Calculated properties

r2SCAN+rVV10 run on wurtzite GaN with In on 8.33% of the cation sites, (0001) film at +2% biaxial strain, one quasi-random Ga44In4N48 cell finished: mean Bader charge of In = 1.57 e